Calculated properties

MACE-MPA-0 (machine-learned potential) gives gold substituting for palladium (AuPd) (13-fold site) in BaCa4Pd5 (space group P4/mmm, No. 123) (1/20 substitution) an energy of substitution of -0.33 eV.
DFT-PBEsol gives titanium substituting for ruthenium (TiRu) in RuTlF6 (space group R-3, No. 148) (1/4 substitution) an energy of substitution of -6.66 eV.
PET-OMat-S+D3(BJ) (machine-learned potential) gives niobium substituting for tin (NbSn) in Sr2SnO4 (space group Cmce, No. 64) (1/4 substitution) an energy of substitution of -2.29 eV.
DFT-HSE06 gives platinum substituting for boron (PtB) (site 2 of 4) in B3Si (space group Imma, No. 74) (1/24 substitution) (remark: doubtful: it includes the strain energy of another functional's geometry) an energy of substitution of 4.09 eV.
DFT-r2SCAN gives platinum substituting for lithium (PtLi) in Cs2LiPO4 (space group Cmc21, No. 36) (1/4 substitution) an energy of substitution of 5.80 eV.
DFT (LDA) gives manganese substituting for hafnium (MnHf) in Hf2GaAl3 (space group R-3m, No. 166) (1/8 substitution) (remark: doubtful: it includes the strain energy of another functional's geometry) an energy of substitution of 2.36 eV.
DFT-HSE06 gives Si substituting for Al (next to 3 Al, 3 Co, 3 Cu and 2 Ir) in IrCo2Cu2Al5 (space group C2/m) (1 in 15) an energy of substitution of -0.10 eV.
DFT-r2SCAN predicts that iridium substituting for nickel (IrNi) in rhombohedral Ni3C (1/24 substitution) has an energy of substitution of 0.52 eV.